Computed values

| Crystal | Symmetry | System | Method | Remark | Result |
|---|---|---|---|---|---|
| Ta4TiC5 | Immm | (010) surface plane, d_slab = 6.6 Å | r²SCAN | - | calculated band gap 0.00 eV |
| CdZn4O5 | I-4 | - | optPBE-vdW | - | calculated band gap 0.46 eV |
| cubic Laves phase NbCr2 | - | indium dopant on a niobium site, substitution level 1/8 | HSE06 | - | substitution energy 0.26 eV |
| KMnF2Cl2 | C2/m | neutral fluorine monovacancy, simulation box of 24 atoms | r²SCAN | not the ground state | net spin moment of the cell 17 μB; largest spin moment on one atom 4.109 μB |
| calcium nitride fluoride | Fd-3m | - | PBEsol | - | bulk modulus 75 GPa |
| Sc8AgAu3Hg2Al2 | Cm | - | r²SCAN | - | volume 20.1 Å³ per atom |
| CaNiCN | P4/nmm | B substituting for N, 1 in 8 | PBEsol | - | density of states within about 0.4 eV of the Fermi level 0.341 states/eV per atom |
| Sr3Au2Sn | P4/mmm | - | r²SCAN | - | formation energy -0.75 eV per atom |